Simulation summary

When Ga-O bond breaking by H3PO4(aq) in Ga2O3 modeled as a GaF2(H2O)-OGa(OH)2(H2O) cluster (3 additional explicit H₂O, etchant at 1 mol L⁻¹, path starting with binding of the new group at the metal center) is calculated with ωB97M-V/C-PCM//B3LYP-D4 (remark: this method missed its lab check; includes the metal's uptake of water; the metal may hold too few waters; forms with a further bridge, which can be much lower, were left out), the reactant-complex free energy at 25 °C, referenced to the free reactants is -40.8 kJ mol⁻¹, the ΔG_TS1 relative to the sum of the isolated reactants (Ga–O bond making, T = 25 °C) is -25.5 kJ mol⁻¹, the Gibbs free energy of the intermediate (bond intact, new non-water ligand on the metal) relative to the separated reactants at 25 °C is -68.7 kJ mol⁻¹, the G(TS2) − G(separated reactants) for the Ga–O bond-breaking step at 25 °C is -35.9 kJ mol⁻¹ and the Gibbs energy ΔG of the post-reactive complex relative to the reactants at infinite separation (25 °C) is -67.4 kJ mol⁻¹.

When the Ti–O complex (Ti_Si–O_i) in 4H-silicon carbide (4H polytype, charge -1, spin 1/2, on the quasi-cubic site of Si, about Cs symmetry, nucleus: Si with 4 C at 1.84 to 1.91 Å, 2.97 Å from the atom with the most spin, mean of 2 alike) is calculated with DD-PBE0 on HSE06 geometries (remark: this charge is never the stable one; sensitive to the k-mesh), the site spin magnetisation (Voronoi-cell integration) is 0.056 electrons.

When the protolytic elimination of HCl from SiCl4 + PH3 to form PH2SiCl3 in the gas phase is calculated with transition-state theory with Eckart tunneling on ωB97M-V//ωB97X-D3(BJ) (remark: this method missed its lab check on rates), the log10 of the ratio of reaction rate to collision rate at 100 °C in the high-pressure limit is -29.2, the log10 of the ratio of reaction rate to collision rate at 200 °C in the high-pressure limit is -23.8, the log10 of the ratio of reaction rate to collision rate at 300 °C in the high-pressure limit is -20.2 and the log10 of the ratio of reaction rate to collision rate at 400 °C in the high-pressure limit is -17.7.

When the first transition state in the aqueous cleavage of the Zr-O bond of Zr(OH)3-OZr(OH)3 (a cluster model of ZrO2) by F⁻ (6 further explicit waters, etchant at 1 mol/L, a path on which the metal first binds the new group; at this point: Zr-F forms) is calculated with B3LYP-D4/C-PCM, the zirconium–oxygen separation along the bond to the leaving group is 2.153 Å, the magnitude of the unstable-mode frequency is 73 cm^-1, the r(Zr–F, forming) is 2.835 Å and the angle θ between the incipient bond and the bond to the leaving group (LG) is 84 deg.

When an ordered monolayer of the phosphonic acid C4H11O3P (R-PO(OH)2 → RPO3H* + H*, R = butyl, H* on a surface anion) on unpassivated (110) face of rutile-structured TiO2 (areal density 2.61 nm⁻², 1-molecule supercell) is calculated with BEEF-vdW on rev-vdW-DF2 geometries (remark: not checked against measurements; sensitive to the slab's thickness), the average reaction energy per adsorbate (uncoated surface and gas as reference, negative = favourable) is -2.07 eV.

When the reaction O-H* + AlMe2(OiPr) → O-AlMe(OiPr)* + CH4 (first ligand exchange) on OH-functionalized Si(100)-(2×1) with one OH/H pair on each dimer, identically oriented throughout the row (in-plane supercell area of 1.18 nm²) is calculated with transition-state theory on rev-vdW-DF2//r2SCAN+rVV10 (remark: r2SCAN+rVV10 missed its lab check on barriers), the log10(k/s⁻¹) from the adsorbed state at 100 °C is 3.6, the log10(k/s⁻¹) from the adsorbed state at 200 °C is 5.5, the log10(k/s⁻¹) from the adsorbed state at 300 °C is 6.7 and the log10(k/s⁻¹) from the adsorbed state at 400 °C is 7.6.

We ran r2SCAN meta-GGA on a recoiling O atom in Si2N2O (sinoite structure, axes c < b < a, bonded to 2 Si, 200-atom cell at 0 K, kicked about 3° off [100], 18° from pointing at a bonded neighbour, on a line that passes 0.5 Å from the Si atom 1.6 Å ahead, one trajectory after a recoil of 35.7 eV) (remark: not checked against measurements) and found that its total formation energy of the relaxed residual defects is 8.59 eV.

We ran r2SCAN meta-GGA on the Al–Al complex (Al_Y–Al_Y) in cubic yttrium oxide [Ia-3, cubic] (charge 0, on the Y site with 6 O at 2.25 to 2.33 Å and the Y site with 6 O at 2.28 Å, atom: Al with 5 O at 1.85 to 2.05 Å, part of the defect) and found that its net Bader charge on Al in the ground state is 2.49 e.

We ran LAK on r2SCAN geometries on an O atom (bonded to 4 Zn; 3.68 Å from the defect) at interstitial H (charge +1; as a hydroxyl; nearest metals In at 2.5 Å, Zn at 2.5 Å, Zn at 2.6 Å, Zn at 2.8 Å and Zn at 2.8 Å) in amorphous In-Zn oxide (In:Zn = 1:5) (remark: such values missed their lab check; a learned potential made the glass; includes a lasting rearrangement of the glass) and found that its ¹⁷O C_Q is 3.17 MHz.

When O on C's site next to Sn on C's site in C [Fd-3m] (charge +1, spin 1/2, about Cs symmetry, nucleus: Sn with 1 O at 1.88 Å and 5 C at 1.88 to 2.58 Å, part of the defect, 2.61 Å from the atom with the most spin) is calculated with PBEsol on HSE06 geometries, the site spin magnetisation (Voronoi-cell integration) is 0.019 electrons.

We ran PBEsol on HSE06 geometries on the La–N complex (La_Zr–N_O) in ordered Hf0.5Zr0.5O2 [Pc, monoclinic] (polar orthorhombic phase, Hf and Zr in alternate (001) planes, charge +1, spin 1/2, on the O site with 2 Hf and 2 Zr at a mean 2.19 Å, about C1 symmetry, nucleus: La with 7 O at 2.26 to 2.73 Å and 1 N at 2.67 Å, part of the defect, 2.67 Å from the atom with the most spin) and found that its site spin magnetisation (Voronoi-cell integration) is 0.005 electrons.

When H2O* → OH* + H* on EtCp-precovered Ir(211) (1.6 EtCp/nm²) (in-plane cell area 1.82 nm²) is calculated with r2SCAN+rVV10//rev-vdW-DF2 (remark: the same calculation in rev-vdW-DF2 missed its lab check on clean surfaces' barriers; the clean surface's cell may differ in width), the difference in gas-referenced transition-state energy between the covered and clean surfaces (covered − clean) is -0.01 eV.

When Ga on Al's site near the interface of Al2O3 on Al0.25Ga0.75N(0001) (2.2 Å into the amorphous Al2O3 from interface 1, the Ga face, (0001), of Al0.25Ga0.75N against Al2O3, at a site bonded to 5 O) is calculated with TASK (remark: one site in one model; shallow levels aren't counted), the charge state stable throughout the band gap of Al0.25Ga0.75N is 0.00 e.

When an O atom (bonded to 3 In and 1 Zn; 3.62 Å from the defect) at an O vacancy holding two H (charge 0; as two H on metals; the missing O was bonded to 2 Ga and 1 Zn; nearest metals Ga at 1.6 Å, Ga at 2.1 Å, Zn at 2.1 Å, Ga at 3.2 Å and In at 3.5 Å) in amorphous In-Ga-Zn oxide (In:Ga:Zn = 10:1:1) is calculated with r2SCAN meta-GGA (remark: not checked against measurements; a learned potential made the glass; includes a lasting rearrangement of the glass; with the core hole its sign may differ), the initial-state O 1s binding energy relative to the average for oxygen in the defect-free film is 0.49 eV and the change in the atom's initial-state O 1s binding energy on introducing the defect is 0.10 eV.

We ran r2SCAN+rVV10//rev-vdW-DF2 on RuCl2(CO)3 adsorbed on Al-terminated RuAl(100) precovered with 1.9 CH3CH(CH2)CH3 per nm² (1.07 nm² cell) (remark: the same calculation in rev-vdW-DF2 missed its lab check on clean surfaces; it may split as it lands; an adsorbed state may be short-lived) and found that its shift in adsorption energy vs. the clean surface (positive if weaker) is 0.02 eV.

When Y-O bond breaking by HF(aq) in Y2O3 modeled as an Y(OH)F(H2O)-OY(OH)2(H2O) cluster (3 additional explicit H₂O, etchant at 1 mol L⁻¹, path starting with binding of the new group at the metal center) is calculated with r2SCAN-D4/SMD//B3LYP-D4 (remark: this method missed its lab check; the change with temperature is unreliable; the metal has fewer neighbors than in many solids, so may react far more easily than its film; the metal may hold too few waters; ωB97M-V's barriers on metals are below measured ones; forms with a further bridge, which can be much lower, were left out), the log₁₀(k_TST/s⁻¹) per bond (80 °C, [etchant] = 1 M) is 8.5.

We ran DD-PBE0 on r2SCAN geometries on Rh_i in amorphous Si2N2O (q = 0, ensemble mean over amorphous models, lowest-energy site in each) (remark: not checked against measurements; a learned potential made the glass; the guest binds to a flaw of the glass in some cells) and found that its solution energy relative to a free Rh atom is -2.72 eV.

When Ni solute in RhSi (rhodium silicide) [Pnma, orthorhombic] (element-rich limits at μi = μi(pure element) or where a vacancy formation energy reaches zero, other compounds neglected) is calculated with optB86b-vdW on r2SCAN geometries (remark: not checked against measurements), the equilibrium interstitial diffusion activation energy Q in the Rh-rich limit, measured from its lowest-energy site is 2.15 eV and the equilibrium interstitial diffusion activation energy Q in the Si-rich limit, measured from its lowest-energy site is 3.72 eV.

We ran PBEsol on HSE06 geometries on the P–vacancy complex (P_Si–v_O) in hafnon (hafnium silicate) (charge 0, spin 1/2, about Cs symmetry, nucleus: Hf with 7 O at 2.11 to 2.28 Å, 3.58 Å from the atom with the most spin) (remark: this charge is never the stable one) and found that its site spin magnetisation (Voronoi-cell integration) is 0.197 electrons.

When the (21-31) twin boundary in hcp Zr is calculated with RPBE (remark: the same calculation in r2SCAN missed its lab check; may depend on the cell's size; the boundary is a wide layer), the GBE (grain boundary energy) is 0.603 J/m².

We ran BEEF-vdW on rev-vdW-DF2 geometries on an ordered monolayer of the carboxylic acid C11H5F17O2 (R-COOH → RCOO* + ½ H2, R = 1H,1H,2H,2H-perfluorodecyl) on clean palladium (111) surface (areal density 2.54 nm⁻², 1-molecule supercell) (remark: this kind of calculation missed its lab check; r2SCAN+rVV10's magnetism here may be an artefact; such changes were mostly too negative; without spin, though the layer may be magnetic) and found that its work function change upon coating is -0.27 eV.

When inward diffusive transport of nitrogen at the stepped (321)-oriented Mo surface (adsorbed nitrogen at 10.8 atoms per nm² (6 per cell), only the most loosely bound atom below the surface, moving from its most favorable site at most 2.15 Å deep to the most favorable one between 2.15 and 4.3 Å deep) is calculated with BEEF-vdW on rescaled rev-vdW-DF2 geometries (remark: not checked against measurements; metastable, as a structure with another adatom moved lies lower; a whole plane shifted sideways, so it may depend on the slab's size), the effective barrier for the overall process, ZPE not included is 1.75 eV.

When Si–N bond cleavage by aqueous HF2⁻ in the silicon nitride cluster model SiF3-NHSiH3 (1 M etchant, 2 more waters treated explicitly, associative channel) is calculated with ωB97M-V/SMD//B3LYP-D4 (remark: this method missed its lab check; in ωB97M-V/SMD it lies below a neighboring minimum, so is no barrier from that side), the Gibbs free energy of the second transition state (H transfer) relative to the separated reactants at 25 °C is -8.8 kJ mol⁻¹ and the Gibbs free energy of TS3 (Si–O bond formation with H transfer) relative to the separated reactants at 25 °C is -5.1 kJ mol⁻¹.

When the gas-phase reaction Cr(CO)5(NCMe) → Cr(CO)4(NCMe) + CO (NCMe: acetonitrile) is calculated with a collision-limit estimate on CCSD(T)//PBE0-D3(BJ) (remark: not checked against measurements; the program warned about an electronic state), the upper limit of log10 k∞ (k∞ in s⁻¹) at 200 °C is 1.6, the upper limit of log10 k∞ (k∞ in s⁻¹) at 300 °C is 4.6 and the upper limit of log10 k∞ (k∞ in s⁻¹) at 400 °C is 6.6.